Calculated properties

HSE06 on r2SCAN geometries predicts that an In atom (neighbours O at 2.15, 2.19, 2.21 and 2.24 Å; nearest metal Ga at 3.12 Å; 2.0 Å from the defect) with the most spin in its sphere at an O vacancy holding one H (charge 0; as H on metal; the missing O was bonded to 1 In, 1 Ga and 1 Zn; nearest metals Ga at 1.9 Å, In at 2.0 Å, Zn at 2.3 Å, In at 2.8 Å and Ga at 3.0 Å) in amorphous In-Ga-Zn oxide (In:Ga:Zn = 3:2:1) (remark: a learned potential made the glass; it may ionize in a larger cell; this form is never the stable one in HSE06) has a net s spin on the atom (in its PAW sphere) of 0.174 electrons, a net p spin on the atom (in its PAW sphere) of 0.074 electrons and a net d spin on the atom (in its PAW sphere) of 0.005 electrons.

optB88-vdW//r2SCAN+rVV10 gives the reaction [C4H9O3P]H* + MoCl5 → [C4H9O3P]MoCl4* + HCl at a full inhibitor layer of butylphosphonic acid (bound by BuPO3H2 + OH* → PC4H10O3* + H2O; 3.4 per nm²), less one molecule per cell, on amorphous TiO2 with 4.1 OH per nm² (1.46 nm² cell) (remark: not checked against measurements; one patch of a glass that a learned potential made; the reference layer relaxed to a lower form) a reaction energy (from the separated reactants to the separated products) of -0.39 eV.

optB88-vdW//rev-vdW-DF2 predicts that the surface reaction CCCC_ads → CCC_ads + C_ads at the Ni/Si-terminated (111) surface of NiSi (remark: the same calculation in rev-vdW-DF2 missed its lab check; the saddle has no imaginary mode on a rigid slab; the surface itself rearranges; the barrier may be too low, as DFT didn't follow the whole path; the barrier may be far too high, as the path may not begin at the reactant's lowest pose) has an activation barrier from the adsorbed reactant of 1.64 eV.

r2SCAN+rVV10 predicts that the reaction GaCl3(g) → GaCl2* + Cl* (dissociative adsorption) at two neighbouring atoms of a step's edge (bare Si and bare Si) on otherwise H-covered Si(001)-(2×1) with SB steps (nonrebonded) (4.73 nm² cell) (remark: not checked against measurements) has a reaction energy (from the separated reactants to the product) of -2.87 eV.

RPBE//rev-vdW-DF2 predicts that the reaction Al(acac)(CH3)2* → Al(CH3)2* + acac* on Ru(10-15) (acac: acetylacetonate) (remark: this method puts whole depositions too far uphill) has a reaction energy (each species adsorbed separately) of -0.67 eV.

LC-ωPBE-D3(BJ)/SMD//B3LYP-D4 predicts that HF2⁻-induced Si–H bond rupture in SiH2(SiH3)-H (a molecular model of silicon) in aqueous media (3 further explicit waters, etchant at 1 mol/L, associative path) (remark: this method missed its lab check) has a Gibbs energy of the reactant complex relative to the separated reactants (25 °C) of 29.7 kJ/mol, a Gibbs energy of the first transition state relative to the separated reactants (Si-F forms and 2 H transfers, 25 °C) of 72.0 kJ/mol, a Gibbs energy of the intermediate relative to the separated reactants (adduct, 25 °C) of 70.4 kJ/mol, a Gibbs energy of the second transition state relative to the separated reactants (Si-H breaks and H transfer, 25 °C) of 77.8 kJ/mol and a Gibbs energy of the product complex relative to the separated reactants (25 °C) of -45.1 kJ/mol.

RPBE predicts that NTi in #225 (in tension along [111], other stresses relaxed) (remark: past the first instability in r2SCAN) has a true tensile stress (at 32.5% tensile strain) of 90.5 GPa, a true tensile stress (at 35% tensile strain) of 93.1 GPa, a true tensile stress (at 37.5% tensile strain) of 95.0 GPa, a true tensile stress (at 40% tensile strain) of 96.3 GPa, a true tensile stress (at 42.5% tensile strain) of 96.6 GPa and a true tensile stress (at 45% tensile strain) of 95.8 GPa.

RPBE ΔSCF on r2SCAN+rVV10 geometries predicts that a surface Ir atom (bonded to 9 Ir, and to C of the adsorbate; 0.2 Å above the adsorbate-free surface's top heavy atom) beside reacted HCHO (split into CHO (on Ir) and H (on Ir)) on bare Ir(111) (coverage 0.98 per nm²) (remark: other products may be lower) has a core-level Ir 4f7/2 binding energy (from the Fermi level, calibrated to one measured line) of 60.67 eV and a core-level Ir 4f7/2 binding-energy shift (relative to the substrate's own line) of -0.14 eV.

ωB97M-V//ωB97X-D3(BJ) gives the reaction BClI2⁺(g, rearranged) → BI2(g) + Cl⁺(g) (remark: not checked against measurements) a dissociation energy at 0 K of 8.67 eV.

DFT-r2SCAN gives an interstitial Ca in organosilicate glass (SiCOH) with CH2 making up a quarter of the inter-silicon bridges (charge +2, mean over cells) (remark: the glass is a bond-switching model) a Bader charge of Ca (at the transition state of migration) of 1.71 e, a net spin moment (at the transition state of migration) of 0 μB, a distance from Ca to its nearest atom (at the transition state of migration) of 2.27 Å and a strain energy of the glass (at the transition state of migration) of 1.70 eV.

LAK on r2SCAN geometries gives an O atom (bonded to 3 In and 1 Ga at 1.93 to 2.44 Å) in amorphous In-Ga-Zn oxide (In:Ga:Zn = 2:1:1) (defect-free, quenched sample 4) (remark: such values missed their lab check; a learned potential made the glass) a quadrupole coupling C_Q of ¹⁷O of -1.71 MHz.

HSE06 on r2SCAN geometries gives a Ga atom (bonded to 5 O at 1.89 to 1.99 Å) in amorphous InGaZnO4 (cooled at 3 K/ps) (defect-free, quenched sample 4) (remark: such values missed their lab check; a learned potential made the glass) a quadrupole coupling C_Q of ⁷¹Ga of 15.4 MHz.